Calculated properties

At the transition-state theory on r2SCAN+rVV10 (no better than guessing on published processes) level, the initial uptake of RuO4 after the inhibitor trimethoxy(propyl)silane (100 Pa; a full layer wherever it stays) on bare ruthenium(0001) versus amorphous SiO2, OH coverage 4.1 nm⁻² (under 10 Pa of precursor) (remark: this method missed its lab check on sticking probabilities; first steps on ideal surfaces, not a film's selectivity; one patch of a glass that a learned potential made; the limits are for a further step that takes 1 s or no time; the slab has a lower form; this approach missed its lab check on selectivity; uptake on Ru(0001) may be too high) shows a lower limit of log10 of the uptake rate on Ru(0001) over that on SiO2 (150 °C) of 11.3, a lower limit of log10 of the uptake rate on Ru(0001) over that on SiO2 (250 °C) of 10.0, a lower limit of log10 of the uptake rate on Ru(0001) over that on SiO2 (350 °C) of 9.1, a upper limit of log10 of the uptake rate on Ru(0001) over that on SiO2 (150 °C) of 23.4, a upper limit of log10 of the uptake rate on Ru(0001) over that on SiO2 (250 °C) of 22.0 and a upper limit of log10 of the uptake rate on Ru(0001) over that on SiO2 (350 °C) of 21.1.